First-principles data

SCAN predicts that GeSn<sub>3</sub>C<sub>4</sub> (R3m) has a DOS near E<sub>F</sub> (about ±0.2 eV) of 0.164 states/eV per atom.